Computed values

Cs3Co3FeO8 (space group P-4)
functional: r2SCAN+U
net magnetization: 0.13 μ_B/atom

Nb4SiTe2S2 (space group I4/mmm, No. 139)
functional: r2SCAN+rVV10
formation energy: -0.92 eV/atom

LiYAsH (space group P-6m2)
functional: DFT-PBE
atomic volume: 14.6 A^3/atom

MgAlBO4 (space group Pnma)
functional: DFT-r2SCAN
net magnetization: 0.00 μ_B/atom